Simulation summary

- Mg2Si2AsP3 [C2, no. 5]: the study of doping limits (r2SCAN, against HSE06's band edges) n-type Fermi-level limit below EC -0.28 eV, p-type pinning level E_pin − E_VBM 0.31 eV, lower of the n-type and p-type doping limits -0.28 eV
- Ca(N3)2 [Fddd, no. 70]: the study of doping limits (r2SCAN+rVV10, against HSE06's band edges) n-type Fermi-level limit below EC -0.07 eV, p-type pinning level E_pin − E_VBM 2.75 eV